DFT results

SnIr$_{2}$Ti$_{2}$Te (1 1 0) (space group I-42d)
functional: r2SCAN
surface energy: 1.68 J/m2

Al$_{4}$MgO$_{7}$ (space group C2/c)
functional: HSEsol
theoretical smallest direct band-gap energy E$_{g}$,dir: 6.15 eV
volumetric mass density: 3.05 g/cm^3
decomposition energy (negative if stable): 81 meV per atom
experiment: Al4MgO7 (spinel, Fd-3m): density 3.63 g/cm³ (synthetic, alumina-rich)